crystal; symmetry; functional; remark; maximum zone-center phonon frequency (no LO-TO splitting) [cm⁻¹]
SrMnF₆; Fm3̄m; r2SCAN+U; "has imaginary modes; without LO-TO splitting"; 645
Ca₂GeB₂O₇; P4̄2₁m; DFT-r2SCAN; without LO-TO splitting; 1201
1T-Li₂MnO₂; -; r2SCAN+U; without LO-TO splitting; 587
Er₃O₂F₅; Pnma; DFT-r2SCAN; without LO-TO splitting; 615
PdSb₂F₁₂ (palladium(II) hexafluoroantimonate); P1̄; r2SCAN+rVV10; without LO-TO splitting; 700
Mg4AgZn; I422; DFT-r2SCAN; without LO-TO splitting; 247
CsGdP₄O₁₂; P2₁/c; DFT-r2SCAN; without LO-TO splitting; 1322
Sr₂NbWN₅; Cmc2₁; DFT-r2SCAN; without LO-TO splitting; 948
LuSBr; Pmmn; r2SCAN+rVV10; without LO-TO splitting; 328
CsMnAs; P4/nmm; r2SCAN+rVV10; without LO-TO splitting; 224
VFeP; Pnma; DFT-r2SCAN; without LO-TO splitting; 459
CrF₃ (chromium trifluoride); R3̄c; PBEsol+U; without LO-TO splitting; 637